InSc2N3 (I-4m2), on the lattice of InGa2N3
functional: PBEsol
average distance from each atom to its closest neighbor: 2.005 Å
average distance from the Sc site to its 4 nearest neighbors: 1.997 Å

trigonal Cu2Al3 (P-3m1, trigonal), +1% uniaxial strain along [11-20]
functional: r2SCAN
calculated bandgap energy: 0.0 eV